Calculated properties

Within TASK on r²SCAN geometries, SiGe (F-43m) at a substitutional In doping level of 3.7×10²⁰ cm⁻³ (Ge-site dopant fraction x = 1.56%) (ordered alloy, neutral dopants in a periodic supercell, undoped r2SCAN lattice parameters, without SOC) (remark: the same calculation in HSE06 missed its lab check) is found to have a hole effective mass from the plasma frequency of 0.289 m_0 and an unscreened plasma energy ħω_p of 1.32 eV. Within ωB97M-V/SMD//B3LYP-D4, the seventh transition state in the aqueous cleavage of the Si-O bond of Si(NH2)2(OH)-OSiH3 (a cluster model of silicon oxynitride) by water (helped by H3PO4) (3 further explicit waters, etchant at 1 mol/L, associative path; at this point: H transfer) is found to have a WBI of the Si–O bond to the leaving group of 0.51, a central Si atomic charge (IAO) of 1.79 e and an IAO partial charge of the leaving oxygen atom of -0.99 e. Within PBEsol on r²SCAN geometries, [001](110) slip in columbium (Nb) in Im-3m (remark: not checked against measurements) is found to have an unstable stacking fault energy γ_usf with relaxation only normal to the slip plane of 1458 mJ/m². An O atom (bonded to 2 Ga and 1 Zn at 1.84 to 1.96 Å) in amorphous In-Ga-Zn oxide (In:Ga:Zn = 1:3:2) (defect-free, quenched sample 1) was studied in LAK on r²SCAN geometries (remark: such values missed their lab check; a learned potential made the glass; the sign means little, as η is near 1), where its C_Q (e²qQ/h) of ¹⁷O equals -2.37 MHz. The band of the Si-Cl stretch of Cl bonded to Si (mixed with the motion of the slab's own bonds; one mode per cell) on Si(111) with a full monolayer of Cl in on-top sites (simulation cell of 1.2 nm²) was studied in rev-vdW-DF2 (remark: not checked against measurements), where its per-cell infrared absorption intensity for light polarized normal to the surface equals 69 km/mol. the gas-phase abstraction reaction of YCl3 with SiH3 to give YCl2 and SiH3Cl was studied in CCSD(T)//ωB97X-D3(BJ) (remark: the same calculation in ωB97M-V missed its lab check on transition metals' reaction enthalpies), where its molar reaction enthalpy ΔrH at T = 298 K equals 63.3 kJ mol⁻¹. Within r²SCAN on r²SCAN+rVV10 geometries, the reaction Si-CH3 + HF → Si-F + CH4 of one molecule with one Si-CH3 bond in hydrogenated amorphous silicon carbonitride (SiCN:H) with 39% H (modelled as Si36N22C28H54) (mean over 3 typical bonds) (remark: the same calculation in r2SCAN+rVV10 missed its lab check on reaction energies; the glass is a bond-switching model) is found to have a reaction energy (relative to the gas-phase molecule and pristine glass, by-product in the gas phase, negative if exothermic) of -1.82 eV. The reaction [CH3O3S]* + Hf(NMe2)4 → NMe2* + [CH3O3S]Hf(NMe2)3* (Hf(NMe2)4 = tetrakis(dimethylamido)hafnium) at a full inhibitor layer of methanesulfonic acid (bound by MeSO3H + OH* → CH3SO3* + H2O; 4.2 per nm²), less one molecule per cell, on non-crystalline HfO2 with 6.7 surface OH groups per square nanometer (surface cell area 1.19 nm², p = 10 Pa) was studied in transition-state theory on r²SCAN+rVV10 (remark: not checked against measurements; from a constrained structure, not a true saddle; in the adsorbed product the ligand only bridges to the surface; one patch of a glass that a learned potential made; the product can fall back, so it assumes a further step that takes 1 s; the reference layer relaxed to a lower form; with estimated vibrations), where its log10 of the net turnover frequency in s⁻¹ at 150 °C, neglecting competing reactions equals -14.6, its log10 of the net turnover frequency in s⁻¹ at 250 °C, neglecting competing reactions equals -15.8 and its log10 of the net turnover frequency in s⁻¹ at 350 °C, neglecting competing reactions equals -16.6. wz-GaN containing compensating V_cation (4.17% of cation sites) and V_N (4.17% of N sites) (fully relaxed Ga46N46 supercell) was studied in DFT-LDA, where its basal-plane static dielectric constant at fixed strain equals 10.04 and its static k value along c at fixed strain equals 12.21. Within transition-state theory with Eckart tunneling on ωB97M-V//ωB97X-D3(BJ) (ωB97X-V for some structures), the gas-phase oxygen atom transfer reaction Ru(C6H6) + N2O → RuO(C6H6) + N2 (remark: this method missed its lab check on rates; needs a change of spin, so may be far slower; overstated, as the saddle lies below the reactants; a path in another spin may be far faster) is found to have a base-10 logarithm of the high-pressure-limit probability of reaction per collision on the singlet potential energy surface at 100 °C of -4.6, a base-10 logarithm of the high-pressure-limit probability of reaction per collision on the singlet potential energy surface at 200 °C of -4.6, a base-10 logarithm of the high-pressure-limit probability of reaction per collision on the singlet potential energy surface at 300 °C of -4.6 and a base-10 logarithm of the high-pressure-limit probability of reaction per collision on the singlet potential energy surface at 400 °C of -4.6. Within ωB97X-D3(BJ), the exit-channel complex of the gas-phase MoO2Cl2 + CH3 → MoO2Cl + CH3Cl abstraction (spin-1/2 state) is found to have a molar entropy at 298 K and 1 bar referenced to the isolated reactants of -121.4 J/(mol K), a total Hirshfeld charge of the reactant 1 fragment of -0.21 e and a fragment spin population of reactant 1 of 0.98. Within RPBE//rev-vdW-DF2, SiI2OCH3 adsorbed on Si-terminated ZrSi2(021) (axes c < a < b) (remark: the same calculation in rev-vdW-DF2 missed its lab check) is found to have a formation energy w.r.t. CH4(g), H2O(g), SiH4(g), HI(g) and H2(g) of -1.06 eV. the CF3CHCF3⁺ (rearranged) + H + 2e⁻ channel in the electron ionization of gas-phase CF3CH2CF3 (parent molecule: 1,1,1,3,3,3-hexafluoropropane) was studied in B2GP-PLYP-D3(BJ)//ωB97X-D3(BJ) (remark: this method's mean absolute error is over its lab check's limit), where its thermodynamic energy threshold E_thr at 0 K equals 13.78 eV. Within scalar-relativistic MP2, a single gas-phase pair of neutral Mo and Ba atoms (spin-polarized (unrestricted), lowest state found) (remark: unlike r2SCAN's) is found to have a net number of unpaired electrons at 1.5 Å of 2, a net number of unpaired electrons at 1.6 Å of 2 and a net number of unpaired electrons at 1.8 Å of 2. Within a mean-field microkinetic model on rev-vdW-DF2 (worse than guessing on published processes), NiAl growth by thermal ALD (Ni(C3H5)(C5H5) → Al(CH3)3) on NiAl(110) with mixed Al/Ni termination (doses: 10 Pa for 2 s then 100 Pa for 10 s, with 5 s purges) (remark: this model missed its lab check; the model has no sink for the precursor's carbon, so any that stays limits growth; no growth of NiAl, with solid C favoured; that may be false, as this functional puts deposition too far uphill; not yet steady) is found to have a net Al growth per cycle at 200 °C of 0.00 atoms/nm², a net Ni growth per cycle at 200 °C of 0.00 atoms/nm², a net Al growth per cycle at 300 °C of 0.0080 atoms/nm², a net Ni growth per cycle at 300 °C of 0.00 atoms/nm², a net Al growth per cycle at 400 °C of 0.0051 atoms/nm² and a net Ni growth per cycle at 400 °C of 0.00 atoms/nm². perovskite (SrTiO3)_4 containing 3 substitutional Ba at Sr positions (lowest arrangement found, (111) film at +2% biaxial strain, space group Pm, pseudocubic axes a ≤ b ≤ c, single domain at 0 K and fixed strain) was studied in DFT-LDA (remark: the same calculation in r2SCAN+rVV10 missed its lab check; for one orientation of the dopants; the cell is polar, so this may be a frozen ferroelectric's response; r2SCAN+rVV10 missed a lab check of how strain shifts anatase's soft mode; omits the quantum motion that keeps real SrTiO3 non-polar), where its electric-field-induced polarisation at 1 MV/cm along the softer of the two film-normal directions equals 5.34 μC cm⁻² and its energy stored per unit volume at a through-thickness field of 1 MV/cm of the softer polarity equals 2.72 J/cm³. An O atom (bonded to 4 Zn; 3.91 Å from the defect) at interstitial H (charge +1; as a hydroxyl; nearest metals Zn at 2.4 Å, In at 2.6 Å, Ga at 2.6 Å, In at 2.8 Å and In at 2.9 Å) in amorphous InGaZnO4 (cooled at 270 K/ps) was studied in LAK on r²SCAN geometries (remark: such values missed their lab check; a learned potential made the glass), where its C_Q (e²qQ/h) of ¹⁷O equals 2.20 MHz. An As atom occupying a Zr lattice site in monoclinic zirconium(IV) oxide in P2_1/c (charge 0, spin 1/2, about C1 symmetry, nucleus: O with 1 As at 1.78 Å and 2 Zr at 2.18 to 2.25 Å, 1.78 Å from the atom with the most spin) was studied in r²SCAN on HSE06 geometries (remark: this charge is never the stable one; in a test radical the isotropic part was over 25% off the all-electron value), where its a_iso(¹⁷O) equals -42.1 MHz and its anisotropic part b of the ¹⁷O hyperfine interaction (A∥ = a_iso + 2b) equals -15.2 MHz. an isolated pair of neutral Fe and Cs atoms (lowest electronic state found, spin-unrestricted) was studied in scalar-relativistic r²SCAN, where its net number of unpaired electrons at 0.3 Å equals 1, its net number of unpaired electrons at 0.35 Å equals 3, its net number of unpaired electrons at 0.4 Å equals 1, its net number of unpaired electrons at 0.45 Å equals 1, its net number of unpaired electrons at 0.5 Å equals 1 and its net number of unpaired electrons at 0.6 Å equals 1. the ligand exchange [TaO(OH)3(H2O)2] + C2H2O4 → [Ta(C2O4)(OH)3(H2O)] + 2 H2O in water (ligand, in any protonation state: oxalate) was studied in ωB97M-V/C-PCM//B3LYP-D4 with no outer waters (remark: not checked against measurements, and ωB97M-V/SMD's mean absolute error on binding constants is 8.1 log units), where its logarithm of the equilibrium constant (log_10 K) at 25 °C equals 13.9. One impact of a neutral 35 eV Ar atom on (100) face of MgO with no adsorbed species (incident along the normal, on a line that passes 1.09 Å from O at the top and 1.11 Å from Mg at the top, slab at 0 K, depths below the host's highest atom, negative above it) was studied in r²SCAN molecular dynamics (remark: one trajectory, not a mean), where its distance of the incident particle from the nearest target atom 28 fs into the simulation equals 1.65 Å, its distance of the incident particle from the nearest target atom 42.1 fs into the simulation equals 2.07 Å, its distance of the incident particle from the nearest target atom 113 fs into the simulation equals 2.05 Å, its distance of the incident particle from the nearest target atom 141.8 fs into the simulation equals 2.43 Å, its distance of the incident particle from the nearest target atom 176.4 fs into the simulation equals 3.34 Å and its distance of the incident particle from the nearest target atom 198.3 fs into the simulation equals 4.11 Å. the gas-phase dissociative electron attachment e⁻ + TiCl3(SMe) → TiCl3 + SMe⁻ was studied in r²SCAN-D4//ωB97X-D3(BJ) (remark: not checked against measurements), where its thermodynamic energy threshold E_thr at 0 K equals 1.21 eV. Within r²SCAN+rVV10//rev-vdW-DF2, the reaction Al(CH3CH(CH2)CH3)I* → Al(CH3CH(CH2)CH3)* + I* on Al-terminated θ-CuAl2(001) (remark: the same calculation in rev-vdW-DF2 missed its lab check) is found to have an ETS − EIS, with the adsorbed reactant as initial state of 0.42 eV. The ligand transfer O* + Hacnac → O-H* + acnac* (acnac = 4-iminopent-2-en-2-olate), which hands acnac to a top Zn atom (originally bonded to 3 O) on clean w-ZnO(10-10) (cell area 1.34 nm²) was studied in ωB97M-V//r²SCAN+rVV10 (remark: not checked against measurements), where its activation energy Ea, referenced to the adsorbed state equals 0.23 eV, its TS energy relative to separated reactants equals -1.59 eV and its activation energy of the reverse reaction equals 0.13 eV. Within RPBE, the Cu vacancy on fcc Cu(111) (in a larger cell of 150 sites, ideal cut) (remark: not checked against measurements) is found to have a formation energy with respect to the bulk of 0.74 eV. Within RPBE on r²SCAN+rVV10 geometries, single K atom on free-standing monolayer 1H-WSe2 with a V_WSe6 vacancy complex (one W and its six Se neighbours missing) (remark: the same calculation in r2SCAN+rVV10 missed its lab check; the empty opening is metastable) is found to have a binding strength at the deepest site, measured from the isolated atom (positive if bound) of 2.86 eV, an ETS (through-sheet penetration, free atom = 0) of -1.93 eV, a most favorable site energy, adatom on the perfect sheet as reference of -2.40 eV and a transition-state energy for passing through the sheet, relative to an adatom on the pristine sheet of -1.47 eV. Within r²SCAN, S at the bcc-Mo Σ17 (530)[001] symmetric tilt grain boundary (Mo-site substitution, d = 0.6 Å from the GB plane, GB area per solute 0.87 nm²) (remark: this method missed its lab check) is found to have an E_seg relative to a substitutional site in bulk Mo (negative if bound) of -2.01 eV. Y on Ta's site in ferroelectric LiTaO3 in R3c was studied in r²SCAN with HSE06 band edges, where its ZPL energy for electron capture by the +2 charge state equals 3.98 eV, its dFC (electron capture, initial charge state +2) equals 3.38 eV, its ⟨ħω⟩ (e⁻ capture, initial q = +2) equals 46 meV, its S (Huang–Rhys, lower bound) for e⁻ capture at q = +2 equals 72.7 and its classical energy barrier to non-radiative electron capture by the defect in charge state +2 equals 0.03 eV. magnesium-doped wurtzite ZnO (33.3% of cation sites) ((0001)-oriented film at -1% biaxial strain, single Zn32Mg16O48 special quasirandom structure) was studied in DFT-LDA (remark: the same calculation in r2SCAN+rVV10 missed its lab check), where its optical dielectric constant normal to the c-axis equals 3.99 and its ion-clamped dielectric constant parallel to c equals 4.09. The reaction [C5HF6O2]* + HfCl4 → Cl* + [C5HF6O2]HfCl3 at a full inhibitor layer of hexafluoroacetylacetone (enol) (bound by Hhfac + NH2* → C5HO2F6* + NH3; 1.7 per nm²), less one molecule per cell, on amorphous Si3N4 with 4.3×10¹⁴ cm⁻² NH2 and 4.3×10¹⁴ cm⁻² NH (surface cell area 1.16 nm², p = 10 Pa) was studied in transition-state theory on optB88-vdW//r²SCAN+rVV10 (remark: not checked against measurements; from a constrained structure, not a true saddle; its edge-sharing tetrahedra may be unusually reactive; one patch of a glass that a learned potential made; other bonds change too; the slab has a lower form; with estimated vibrations), where its log10 of the net turnover frequency in s⁻¹ at 150 °C, neglecting competing reactions equals -12.7, its log10 of the net turnover frequency in s⁻¹ at 250 °C, neglecting competing reactions equals -7.7 and its log10 of the net turnover frequency in s⁻¹ at 350 °C, neglecting competing reactions equals -4.4. Within r²SCAN+rVV10, HfO2:V,N (Pbcn, V cation fraction 3.12%, N anion fraction 1.56%) (relaxed lattice parameters and positions (zero stress), one Hf31VO63N SQS, no configurational averaging) (remark: not checked against measurements) is found to have a smallest pseudocubic lattice constant of 4.890 Å, an intermediate-length cell edge in the pseudocubic setting of 5.188 Å and a longest pseudocubic lattice parameter of 5.708 Å. Within r²SCAN + SOC + Boltzmann transport with a constant mean free path, CrB-type YSi in Cmcm (r2SCAN structure, axes c < a < b) (remark: the same calculation in r2SCAN missed its lab check; so anisotropic that a polycrystal's value can lie far from the mean) is found to have an ordinary Hall effect (OHE) coefficient in a weak a-axis magnetic field at 295 K (negative for electrons) of 0.278 ×10⁻¹⁰ m³/C, an ordinary RH at 295 K (H ∥ b, low-field limit, negative if electron-like) of 2.44 ×10⁻¹⁰ m³/C, a low-field ordinary Hall coeff. (295 K, B ∥ c, n-type negative) of 1.01 ×10⁻¹⁰ m³/C and an orientation-averaged normal Hall coefficient at 295 K (low field, negative for n-type conduction) of 1.25 ×10⁻¹⁰ m³/C.